Simulation summary

Within PW91, orthorhombic MoFeIr$_2$B$_2$ (No. 31) (biaxial ε$_∥$ = +2%, (010) plane) is found to have a net spin moment of 0.38 μB/atom.
Within PET-OMat-S (machine-learned potential), trigonal LuCuNCl (No. 156) is found to have a lowest Γ-point phonon frequency excluding acoustic modes (imaginary reported as negative) of -83.56 cm-1.
Within PBEsol, monoclinic ordered PbGe$_{0.5}$Si$_{2.5}$ (No. 8) is found to have a mean distance between the lead site and the 4 closest atoms of 2.670 Å.
SrBaRu2O6 (I-42m) was studied in LDA, where its electronic density of states near the Fermi level (within about 0.2 eV) equals 0.644 states/eV per atom, its near-E$_F$ spin polarization equals -8.12 % and its maximum local spin moment equals 1.010 μB.